Simulation summary

compound & space group & functional & result \\
\hline
rhombohedral In$_{4}$GaPAs$_{4}$ & No. 160 & BEEF-vdW & volume 28.3 Å3/atom \\
trigonal SnInBiSe & No. 156 & HSE06+D3(BJ) & computed E$_{g}$ (direct) 0.367 eV \\